Calculated properties

SiC: 4H-SiC with 3 O added and 1 C removed, in charge state +2, structure a27098 was studied in PBEsol, where its energy relative to the starting structure equals -1.23 eV. Si: silicon with 3 Cu added and 1 Si removed, in charge state +1, structure 82388e was studied in PBEsol, where its energy relative to the starting structure equals -1.29 eV. HfO2: polar orthorhombic HfO2 with 1 H added, in charge state +1, structure 66aced was studied in PBEsol, where its energy relative to the starting structure equals -0.85 eV. Within DFT (r2SCAN), Al2O3: α-Al2O3 with 3 H added, in charge state +1, structure 36ef7f is found to have an energy relative to the starting structure of -1.16 eV.